DFT results

Q: What does PBEsol give for diffusion of the interstitial H along the coincidence interface of tetragonal MoSi2(110) with β-Si3N4(0001) (domain-matched at 3:1 surface unit cells, 29.9° twist, Si3N4 carrying strains of 3.1% and 2.8%) (remark: the same calculation in r2SCAN missed its lab check; an idealized interface; some host atoms leave their sites in the lowest form)?
A: The ΔEm ([-111]) is 1.45 eV, the in-plane migration barrier perpendicular to [-111] is 1.45 eV, the migration barrier along the easiest direction, referenced to bulk is 1.02 eV and the migration barrier in the easiest direction minus the bulk's, plus the segregation energy is -0.76 eV.

Q: What does r2SCAN+rVV10 give for the band of the rock of CH3 bonded to C (mixed with the C-C stretch of CH3 bonded to C; the 2nd highest in wavenumber of 3 such; one mode per cell) at the reacting site after the step O-H* + SiMe3(OEt) → O-SiMe2(OEt)* + CH4 on amorphous SiO2 with a surface OH density of 4.1 nm⁻² (cell area 1.5 nm²) (remark: one small patch, and a learned potential made the glass; the product may have lower forms)?
A: The proportion of the band due to the named motion is 47 %.

Q: What does HSE06 ΔSCF on r2SCAN+rVV10 geometries give for an S atom (bonded to 2 H, and to Hf of the surface; donating 2 H bonds to O) of intact adsorbed H2S on surface-hydroxylated m-HfO2(001) (7.6 OH_br/nm²) (at a coverage of 0.95/nm²) (remark: not checked against measurements)?
A: The S 2p3/2 XPS peak shift in binding energy, referenced to S with 2 bonded H neighbours in H2S vapour is -1.31 eV.

Q: What does RPBE give for Cl at the (21-31) twin boundary in hcp Ru (0.93 nm² per solute atom) (remark: only its sign in r2SCAN was checked against measurements)?
A: The ΔW_sep per solute atom (Rice-Wang), as-cleaved solute site, negative for embrittlement is -3.62 eV.

Q: What does r2SCAN on HSE06 geometries give for the gold-lithium pair (Au(Si)–Li(i)) in diamond cubic silicon (charge -1, spin 1/2, about C1 symmetry, nucleus: Si with 4 Si at 2.35 to 2.37 Å, 5.88 Å from the atom with the most spin) (remark: the isotropic part lacks core polarization)?
A: The isotropic HFCC of ²⁹Si is -23.9 MHz and the ²⁹Si dipolar hyperfine coupling T (A∥ = a_iso + 2T) is -3.55 MHz.

Task: estimate the optB88-vdW//rev-vdW-DF2 result for the reaction Ni(Me-amd)2* → Ni(CH3NC(CH3)NCH2)(Me-amd)* + H* on Ni/Si-terminated NiSi(111) precovered with 2.6 H per nm² (1.54 nm² cell, Me-amd: N,N'-dimethylacetamidinate) (remark: the same calculation in rev-vdW-DF2 missed its lab check on clean surfaces' barriers).
Answer: energy barrier for the surface reaction from the adsorbed initial state 1.16 eV, apparent activation barrier, referenced to the gas-phase reactant -3.45 eV and transition-state energy relative to that on the clean surface, both referenced to the gas phase 0.09 eV

Q: What does HSE06-D3(BJ)//r2SCAN+rVV10 give for the reaction O-H* + Ti(NMe2)4 → O-Ti(NMe2)3* + HNMe2 (first ligand exchange) on GaN(0001) surface with OH on three out of every four top Ga atoms and H2O on the fourth (1.05 nm² surface cell) (remark: r2SCAN+rVV10 missed its lab check on barriers; a higher saddle may lie on the way; includes a rearrangement after desorption; other bonds change too; the polar slab has an unscreened field; the saddle covers only a later part of the step; the saddle may be that of another motion)?
A: The Ea,overall incl. desorption (largest energy increase from any state to a later one) is 0.05 eV.

Task: estimate the r2SCAN-D4//rev-vdW-DF2 result for solid Zr(CH2tBu)(C5H5)2(Me) (CH2tBu has SMILES CC(C)(C)[CH2-]) (8-formula-unit primitive cell of the Pbca molecular solid) (remark: the same calculation in rev-vdW-DF2 missed its lab check on differences between like compounds).
Answer: energy of sublimation in the static-lattice approximation 100.6 kJ mol⁻¹, Δ_subH at 298 K (approximated by static Δ_subE − 2RT) 95.6 kJ mol⁻¹ and ΔE_disp (D4 part of the static sublimation energy) 64.2 kJ mol⁻¹

Task: estimate the r2SCAN result for an O atom (neighbours Zn at 1.98 Å (which has 4 O), Zn at 2.00 Å (4 O), In at 2.08 Å (5 O), In at 2.29 Å (6 O)) in amorphous InZnO_x (In/Zn = 1/5) (melt-quench model no. 5, without defects) (remark: not checked against measurements; a learned potential made the glass).
Answer: ΔEB(O 1s, initial state) with respect to the pristine-film O average -0.18 eV

Q: What does rev-vdW-DF2 give for the surface reaction SiH3CH3* → SiH2CH3* + H* on nickel-terminated δ-Ni2Si(100) (axes b < a < c) precovered with 5.7 chlorine atoms/nm² (surface cell area 1.05 nm²) (remark: this method missed its lab check on clean surfaces' barriers; the layer rearranges into a higher form than its reference, and a lower one may exist; the saddle is mainly another motion than the bond's breaking)?
A: The Ea,rev (from separately adsorbed products) is 0.52 eV.

Task: estimate the HSE06 result for Cl on C's site next to interstitial F in 4H-SiC in P63mc (4H polytype, charge +1, spin 1/2, on the hexagonal site of C, about C1 symmetry, nucleus: C with 4 Si at 1.84 to 1.91 Å, 1.84 Å from the atom with the most spin).
Answer: ¹³C isotropic hyperfine parameter a_iso 25.3 MHz, anisotropic ¹³C HFC A_aniso (A∥ = A_iso + 2A_aniso) 1.24 MHz, atomic spin population (Voronoi partitioning) 0.025 electrons and site-projected net spin of s character (PAW sphere) 0.003 electrons

Q: What does r2SCAN on r2SCAN+rVV10 geometries give for intact adsorbed acetic acid on pristine hexagonal La2O3(0001) (at a coverage of 0.83/nm²) (remark: at best metastable, as a reacted form is lower)?
A: The vacuum level (VL) shift due to the adsorbate, referenced to the adsorbate-free surface is 0.08 eV.

Task: estimate the r2SCAN+rVV10//rev-vdW-DF2 result for the splitting of surface-bound N2H4 into 2 surface-bound NH2 fragments on rhodium(211) with a pre-existing chlorine coverage of 5.6 atoms per nm² (surface cell area 1.07 nm²) (remark: the same calculation in rev-vdW-DF2 missed its lab check on clean surfaces' barriers; the slab's lower magnetic state isn't used).
Answer: energy barrier for the surface reaction from the adsorbed initial state 0.90 eV, Ea,rev (from separately adsorbed products) 2.03 eV and transition-state energy relative to that on the clean surface, both referenced to the gas phase 0.39 eV

Task: estimate the RPBE//rev-vdW-DF2 result for CHCCHC adsorbed on the Ir(100) surface (remark: the same calculation in rev-vdW-DF2 missed its lab check).
Answer: formation energy relative to CH4(g) and H2(g) 4.94 eV

Q: What does r2SCAN + transition-state theory give for interstitial H in amorphous In-Ga-Zn oxide (In:Ga:Zn = 2:1:1) (171-atom sample no. 8) (remark: a learned potential made the glass; the activation energy is too high, to judge by measurements)?
A: The lg(D0 / cm² s⁻¹), charge state +1, Arrhenius fit over 100–400 °C is -2.0.

Task: estimate the RPBE result for W diffusion along the Σ3 (112)[1-10] symmetric tilt grain boundary in bcc Mo (remark: the same calculation in r2SCAN missed its lab check).
Answer: energy of substitutional W relative to the lowest-energy W configuration there 0.00 eV and energy of the W_Mo–v_Mo pair above the most favourable W configuration there 2.46 eV

Task: estimate the HISS result for the aluminum-vacancy pair (Al(Ga)–V(O)) in monoclinic gallium oxide (with the O site 3-coordinated by Ga (⟨d⟩ = 1.91 Å) and the Ga site 6-coordinated by O (⟨d⟩ = 2.00 Å), net spin moment 0 μ_B at q = +2, 1 μ_B at q = +1, q = +2 metastable) (remark: one charge is never the lowest (negative U); the pair isn't bound at some charges; this method missed its lab check).
Answer: E(2+/+) - E_VBM 3.89 eV and E_CBM - E(2+/+) 1.50 eV

Q: What does PBEsol on r2SCAN geometries give for an Nb atom occupying an Zr site in amorphous Zr41Si11N48 (mean of the per-site values) (remark: not checked against measurements; a learned potential made the glass; some hops don't start from their lowest state; the electronic state varies in some hops; sites were chosen for an easy hop of the host's atom)?
A: The barrier to jump into a neighbouring Zr vacancy is 2.19 eV.

Task: estimate the HSE06 result for a single arsenic vacancy near the interface of fully strained Al0.25Ga0.75As on (001)-oriented GaAs (9.2 Å into the GaAs from interface 1, site bonded to 4 Ga) (remark: one site in one model; this method missed its lab check).
Answer: one third of the trace of the 69Ga hyperfine tensor A, atom with the most spin, charge state 0 1763.8 MHz

Q: What does rev-vdW-DF2 give for the reaction MoOI* → MoI* + O* on Mo/Si-terminated tetragonal MoSi2(110) (remark: this method missed its lab check; the saddle has no imaginary mode on a rigid slab)?
A: The energy barrier for the surface reaction from the adsorbed initial state is 1.15 eV.

Q: What does transition-state theory with Eckart tunneling on PBE0-D3(BJ)//ωB97X-D3(BJ) give for the gas-phase protolysis RuOF4 + H2O2 → RuO(OOH)F3 + HF (remark: the same calculation in ωB97M-V missed its lab check on rates)?
A: The log10 rate constant (cm3 molecule-1 s-1, 100 °C, high-P limit) is -14.8, the log10 rate constant (cm3 molecule-1 s-1, 200 °C, high-P limit) is -14.7, the log10 rate constant (cm3 molecule-1 s-1, 300 °C, high-P limit) is -14.5 and the log10 rate constant (cm3 molecule-1 s-1, 400 °C, high-P limit) is -14.4.

Task: estimate the r2SCAN+rVV10 result for the polar Pca2₁ phase of HfO2 with 6.25 cat.% Sr and 6.25 cat.% W (no applied stress, one SQS realization with cell contents Hf28Sr2W2O64) (remark: not checked against measurements).
Answer: polycrystalline bulk modulus in the Hill approximation 203 GPa and G_VRH 106 GPa

Task: estimate the r2SCAN molecular dynamics result for the recoil ejection of Cl from the surface of initially bare TiN(111), ending in Ti, then modified (N replaced by 3 Cl: 3.2 per nm²) (single trajectory, topmost Cl bonded to 3 Ti atoms of the slab and given 5.047 eV of kinetic energy along the outward normal, 0.93 nm² supercell, T = 0 K).
Answer: outward z-displacement of Cl at time 107.48 fs 3.52 Å

Q: What does r2SCAN ΔSCF on HSE06 geometries give for a Si atom (bonded to 2 O at 1.63 to 1.66 Å and 2 Si at 2.37 to 2.43 Å; 3.8 Å from the defect's centre; 2.1 Å into the Si from the interface) at a Si vacancy (charge 0; 2.1 Å into the Si from the interface) in a stack of SiO2 on Si(001) under 1.5% biaxial tension (remark: atoms' shifts narrowly missed their lab check; one small model of the interface; atoms move off their sites; the frozen core made Si's shifts 12% too large in test molecules)?
A: The Si 2p core-level shift relative to the mean binding energy inside defect-free Si is 1.66 eV.